DFT results

Task: estimate the r²SCAN+rVV10 result for B$_{i}$ in gamma-InSe [R3m] (remark: this charge state isn't settled).
Answer: nearest-neighbour B–Se distance, charge state +3 1.99 Å, nearest-neighbour B–Se distance, charge state +1 1.96 Å, nearest-neighbour B–Se distance, charge state 0 1.84 Å and nearest-neighbour B–Se distance, charge state -1 1.88 Å

Q: What does hybrid DFT (HSE06) give for B$_{i}$ in AsGeSe [Pnna]?
A: The nearest-neighbour B–Se distance, charge state +3 is 2.08 Å and the nearest-neighbour B–Ge distance, charge state -1 is 2.08 Å.

Q: What does DD-RSH-CAM give for B$_{Ge}$ in cristobalite-like GeSe$_{2}$ [I$\bar{4}$2d]?
A: The nearest-neighbour B–Se distance, charge state +1 is 1.92 Å, the Δr(B) from the lattice site, q = +1 is 0.66 Å, the nearest-neighbour B–Se distance, charge state -1 is 2.05 Å and the Δr(B) from the lattice site, q = -1 is 0.01 Å.

Task: estimate the hybrid DFT (HSE06) result for B$_{Se}$ in Ge$_{4}$SSe$_{3}$ [P$\bar{1}$] (chemically ordered alloy, 2i site, 3 Ge neighbors, mean bond length 2.56 Å) (remark: this charge state isn't settled).
Answer: nearest-neighbour B–Se distance, charge state +3 2.01 Å, Δr(B) from the lattice site, q = +3 3.17 Å, nearest-neighbour B–Se distance, charge state +1 2.09 Å, Δr(B) from the lattice site, q = +1 1.28 Å, nearest-neighbour B–Ge distance, charge state 0 2.11 Å and Δr(B) from the lattice site, q = 0 1.14 Å